Calculated properties

## Cd6Te3SSe2 (space group Cm)
PBE+D3 results
remark: doubtful: it includes the strain energy of another functional's geometry
alloy formation enthalpy from the Cm parent compounds Cd3S2Se and Cd3Te2Se: 5.385 meV per atom